DFT results

compound	space group	method	compression modulus [GPa]
InB3Sb4	P-43m, no. 215	PET-MAD-S 1.6 (machine-learned potential)	79